Calculated properties

GeSiO4 (Pc), (010) surface, 14.2 Å film by HSE06@PBE → E_vac − E_CBM 4.42 eV
Pt3Al (Pm-3m), Bi substituting for Al, 1 in 8 by r²SCAN → a-axis lattice constant 3.920 angstrom, average distance from the impurity site to the 12 nearest atoms 2.863 angstrom, change in average atomic volume 2.367 %